First-principles data

aqueous [Fe(C4H5O6)(H2O)4]⁺, octahedral, quintet, ligand bound by 1 alcohol OH and 1 carboxyl O, protonated at alcohol O, carboxyl O and coordinated alcohol O; ligand, in any protonation state: L-tartrate by B3LYP-D4/C-PCM with 12 explicit outer waters → avg. d(Fe–O_carboxyl) 2.090 Å, average Fe–alcohol OH distance 2.174 Å, average iron–water bond length 2.185 Å, no. of H-bonds donated to outer H₂O 9, hydrogen-bond number N_HB (donor: outer waters, acceptor: solute) 6